| formula | symmetry | theory | result |
|---|---|---|---|
| V$_{2}$MoIn | P4/mmm | r2SCAN + spin-orbit coupling | anisotropy constant K -0.28 MJ/m³; E$_{MCA}$ -0.055 meV per magnetic atom |
| CrRu$_{5}$Al$_{4}$ | P4/mmm | r2SCAN + spin-orbit coupling | anisotropy constant K 0.92 MJ/m³; E$_{MCA}$ 0.76 meV per magnetic atom |
| Li2CoCrO4 | P2/m | r2SCAN + spin-orbit coupling | anisotropy constant K 0.056 MJ/m³; E$_{MCA}$ 0.023 meV per magnetic atom |
| CoNiCu$_{2}$ | R3m | r2SCAN + spin-orbit coupling | anisotropy constant K 0.49 MJ/m³; E$_{MCA}$ 0.068 meV per magnetic atom; magnetocrystalline anisotropy field μ₀H_A 1.9 T; magnetic hardness parameter 1.21; upper limit of the energy product 84 kJ/m³ |
| FeRh$_{8}$ | I4/mmm | r2SCAN + spin-orbit coupling | anisotropy constant K 1.91 MJ/m³; E$_{MCA}$ 1.5 meV per magnetic atom |
| Ni$_{8}$Pt$_{2}$Cu | C2/m | r2SCAN + spin-orbit coupling | anisotropy constant K 1.26 MJ/m³; E$_{MCA}$ 0.13 meV per magnetic atom; magnetocrystalline anisotropy field μ₀H_A 5.3 T; magnetic hardness parameter 2.09; upper limit of the energy product 72 kJ/m³ |
| CaMgCo$_{2}$Ge$_{2}$ | P$\bar{3}$m1 | r2SCAN + spin-orbit coupling | anisotropy constant K 0.056 MJ/m³; E$_{MCA}$ 0.018 meV per magnetic atom |
| Ti3Mn4Al | P4/mmm | r2SCAN + spin-orbit coupling | anisotropy constant K -0.31 MJ/m³; E$_{MCA}$ -0.055 meV per magnetic atom |
| CrPd$_{4}$Pt$_{3}$ | Immm | r2SCAN + spin-orbit coupling | anisotropy constant K 0.24 MJ/m³; E$_{MCA}$ 0.18 meV per magnetic atom |
| V$_{3}$Co$_{7}$ | C2/m | r2SCAN + spin-orbit coupling | anisotropy constant K 0.014 MJ/m³; E$_{MCA}$ 0.0010 meV per magnetic atom |
| V$_{6}$PdGe | Pm$\bar{3}$ | r2SCAN + spin-orbit coupling | anisotropy constant K -0.011 MJ/m³; E$_{MCA}$ -0.0013 meV per magnetic atom |
| Zr2Fe2Co15 | R-3m | r2SCAN + spin-orbit coupling | anisotropy constant K 1.68 MJ/m³; E$_{MCA}$ 0.14 meV per magnetic atom; magnetocrystalline anisotropy field μ₀H_A 2.9 T; magnetic hardness parameter 0.99; upper limit of the energy product 431 kJ/m³ |